Calculated properties

Compound & Symmetry & Case & Functional & Remark & Result \\
\hline
ZrGe8Si3Se24 & C2 & (110) surface & r²SCAN+rVV10 & perhaps lowered by a distortion & surface energy 0.59 J/m² \\
lithium titanium tantalum nitride LiTiTa$_{2}$N$_{4}$ & Pnnm & NSP calculation & r2SCAN & - & theoretical density 9.98 g/cm3; crystal binding energy relative to isolated atoms 6.61 eV/atom; density of states at the Fermi energy 0.329 per eV per atom \\
CsGaPo$_{2}$ & I4/mcm & - & r2SCAN & - & mean atomic volume 40.5 Å3/atom \\
intermetallic NiPdBe & P4/nmm & - & r²SCAN+rVV10 & - & bulk modulus 199 GPa \\